Formula & Space group & System & Method & Result \\
\hline
hexagonal Cs2NaFeF6 & R-3m & at 300 K & r2SCAN+U & median mean free path (MFP) of heat-conducting phonons 19 nm; median speed of heat-carrying phonons 1.9 km/s; median phonon scattering time for heat-carrying modes 7.9 ps \\
ordered Hg$_{0.5}$Zn$_{0.5}$Te & #115 & - & r2SCAN+rVV10 and r2SCAN & longitudinal e$_{max}$ 0.14 C/m²; magnitude of the piezoelectric charge constant under hydrostatic pressure 0.0 pC/N; maximum longitudinal piezoelectric voltage coefficient g$_{33}$* 19.2 mV m/N; square of the maximum thickness-mode electromechanical coupling factor 0.2 %; largest squared electromechanical coupling factor for thickness-shear vibration 0.6 %; maximum e$_{31}$,f 0.15 C/m² \\